Simulation summary

α-Cd3TeO6 was studied in r2SCAN, where its net magnetic moment μ equals 0.00 μB/atom. Hg2C (Pn-3m) was studied in r2SCAN+rVV10, where its net magnetic moment μ equals 0.00 μB/atom. Within r2SCAN+U, LiNi3AlO5 (Cm) is found to have a net magnetic moment μ of 0.00 μB/atom. Hf36CuSn18P17 (P-3m1) was studied in PBEsol, where its net magnetic moment μ equals 0.00 μB/atom. Within r2SCAN+rVV10, CsCl-type MgHg is found to have a net magnetic moment μ of 0.00 μB/atom. Within r2SCAN+rVV10, NaTl3S2 (Pmc21) is found to have a net magnetic moment μ of 0.00 μB/atom. Within r2SCAN, monoclinic HfO2 (P21/c) is found to have a net magnetic moment μ of 0.00 μB/atom. Ag2ZnGa (Pmm2) was studied in r2SCAN, where its net magnetic moment μ equals 0.00 μB/atom. Within r2SCAN, GdNiGa2 (Cmcm) is found to have a net magnetic moment μ of 1.81 μB/atom. Within r2SCAN, Ce2CuGa3 (P3m1) (remark: the magnetic order is undecided) is found to have a net magnetic moment μ of 0.00 μB/atom. Within HSE06+D3, SbOF (Pbca) is found to have a net magnetic moment μ of 0.00 μB/atom. Within r2SCAN+rVV10, MgZn2P2 (P-3m1) is found to have a net magnetic moment μ of 0.00 μB/atom.